DFT results

* second intermediate in the aqueous cleavage of the Si-H bond of Si(AsH2)(SiH3)(OH)-H (a cluster model of silicon with arsenic) by F⁻, 3 further explicit waters, etchant at 1 mol/L, associative path; at this point: with the bond broken and a new group on the center: ωB97M-V/SMD//B3LYP-D4 intrinsic atomic orbital charge on the central Si 1.21 e, intrinsic atomic orbital charge on the leaving H -0.45 e, Si-F Wiberg bond order (new bond) 0.57
* third transition state in the aqueous cleavage of the Si-Ge bond of SiH(SiH3)2-GeH3 (a cluster model of SiGe) by water, 3 further explicit waters, in pure water, direct path with no adduct; at this point: 2 H transfers: ωB97M-V/SMD//B3LYP-D4 intrinsic atomic orbital charge on the central Si 0.68 e, intrinsic atomic orbital charge on the leaving Ge -0.10 e
* second transition state in the aqueous cleavage of the Si-Si bond of Si(OH)-Si across the dimer of a nine-atom cage cut from Si(100) and capped with H (a cluster model of silicon) by OH⁻, 3 further explicit waters, etchant at 1 mol/L, direct path with no adduct; at this point: H transfer: ωB97M-V/SMD//B3LYP-D4 intrinsic atomic orbital charge on the central Si 1.10 e, intrinsic atomic orbital charge on the leaving Si -0.19 e
* third transition state in the aqueous cleavage of the Si-Ge bond of Si(GeH3)(OH)2-GeH3 (a cluster model of SiGe) by two HF, 3 further explicit waters, etchant at 1 mol/L, its parts already together, associative path; at this point: 2 H transfers: ωB97M-V/SMD//B3LYP-D4 intrinsic atomic orbital charge on the central Si 1.58 e, intrinsic atomic orbital charge on the leaving Ge -0.15 e
* transition state 3 in the aqueous-phase Si–Sn scission of the SiGeSn model cluster Si(OH)3-SnH3 by HF, 3 further explicit waters, etchant at 1 mol/L, associative path; at this point: H transfer: ωB97M-V/SMD//B3LYP-D4 intrinsic atomic orbital charge on the central Si 2.00 e, intrinsic atomic orbital charge on the leaving Sn 0.14 e
* fourth transition state in the aqueous cleavage of the Si-Si bond of SiH2(SiH3)-SiH3 (a cluster model of silicon) by water (helped by ethylenediamine), 3 further explicit waters, etchant at 1 mol/L, associative path; at this point: H transfer: ωB97M-V/SMD//B3LYP-D4 intrinsic atomic orbital charge on the central Si 0.87 e, intrinsic atomic orbital charge on the leaving Si -0.02 e
* third transition state in the aqueous cleavage of the Si-Si bond of SiH3-SiH3 (a cluster model of silicon) by water (helped by ethylenediamine), 3 further explicit waters, etchant at 1 mol/L, associative path; at this point: H transfer: ωB97M-V/SMD//B3LYP-D4 intrinsic atomic orbital charge on the central Si 1.02 e, intrinsic atomic orbital charge on the leaving Si -0.31 e
* third transition state in the aqueous cleavage of the Si-Si bond of SiF3-Si(SiH3)3 (a cluster model of silicon) by water, 3 further explicit waters, in pure water, associative path; at this point: 3 H transfers: ωB97M-V/SMD//B3LYP-D4 intrinsic atomic orbital charge on the central Si 2.10 e, intrinsic atomic orbital charge on the leaving Si -0.44 e
* third transition state in the aqueous cleavage of the Si-Si bond of SiH(SiH3)2-SiH3 (a cluster model of silicon) by OH⁻ with N(CH3)4⁺, 3 further explicit waters, etchant at 1 mol/L, its parts already together, associative path; at this point: H transfer: ωB97M-V/SMD//B3LYP-D4 intrinsic atomic orbital charge on the central Si 0.65 e, intrinsic atomic orbital charge on the leaving Si -0.08 e
* intermediate in the aqueous cleavage of the Si-Si bond of SiH(SiH3)2-SiH3 (a cluster model of silicon) by F⁻, 3 further explicit waters, etchant at 1 mol/L, direct path with no adduct; at this point: with the bond broken and a new group on the center: ωB97M-V/SMD//B3LYP-D4 intrinsic atomic orbital charge on the central Si 0.72 e, intrinsic atomic orbital charge on the leaving Si -0.28 e
* second intermediate in the aqueous cleavage of the Si-Ge bond of Si(OSiH3)2(GeH3)-GeH3 (a cluster model of SiGe under its native oxide) by F⁻, 3 further explicit waters, etchant at 1 mol/L, associative path; at this point: with the bond broken and a new group on the center: ωB97M-V/SMD//B3LYP-D4 intrinsic atomic orbital charge on the central Si 1.59 e, intrinsic atomic orbital charge on the leaving Ge -0.39 e, Si-F Wiberg bond order (new bond) 0.61
* the second intermediate in the aqueous cleavage of the Si-Sn bond of SiH3-SnH3 (a cluster model of SiGeSn) by OH⁻, 3 further explicit waters, etchant at 1 mol/L, associative path; at this point: with the bond broken and a new group on the center: ωB97M-V/SMD//B3LYP-D4 intrinsic atomic orbital charge on the central Si 1.04 e, intrinsic atomic orbital charge on the leaving Sn -0.14 e, Si-O Wiberg bond order (new bond) 0.76
* the third transition state in the aqueous cleavage of the Si-Si bond of SiF-Si across the dimer of a nine-atom cage cut from Si(100) and capped with H (a cluster model of silicon) by HF2⁻, 3 further explicit waters, etchant at 1 mol/L, associative path; at this point: Si-O forms and 2 H transfers: ωB97M-V/SMD//B3LYP-D4 intrinsic atomic orbital charge on the central Si 1.16 e, intrinsic atomic orbital charge on the leaving Si -0.23 e, Si-O Wiberg bond order (forming bond) 0.08
* second transition state for hydrolysis of the Si–Ge bond in the SiGe cluster model Si(GeH3)3-GeH3 in water, 3 further explicit waters, in pure water, direct path with no adduct; at this point: 2 H transfers: ωB97M-V/SMD//B3LYP-D4 intrinsic atomic orbital charge on the central Si 0.62 e, intrinsic atomic orbital charge on the leaving Ge -0.11 e
* third transition state in the aqueous cleavage of the Si-Si bond of SiF-Si at a corner of a ten-atom cage cut from silicon and capped with H, as on a (111) face (a cluster model of silicon) by OH⁻, 3 further explicit waters, etchant at 1 mol/L, associative path; at this point: H transfer: ωB97M-V/SMD//B3LYP-D4 intrinsic atomic orbital charge on the central Si 1.14 e, intrinsic atomic orbital charge on the leaving Si -0.14 e
* second intermediate in the aqueous cleavage of the Si-Si bond of SiH2(OH)-SiH2BH3⁻ (a cluster model of boron-doped silicon) by OH⁻, 3 further explicit waters, etchant at 1 mol/L, associative path; at this point: with the bond broken and a new group on the center: ωB97M-V/SMD//B3LYP-D4 (remark: continuum solvation is poor at so high a charge) intrinsic atomic orbital charge on the central Si 1.36 e, intrinsic atomic orbital charge on the leaving Si -0.26 e